Computed values

FeZr4Se8 (C2/m)
functional: HSE06
calculated band gap: 0.00 eV

InAlTe2 (I-42d)
functional: r2SCAN+SOC
spin splitting ΔEVB: 19 meV
CB spin splitting: 130 meV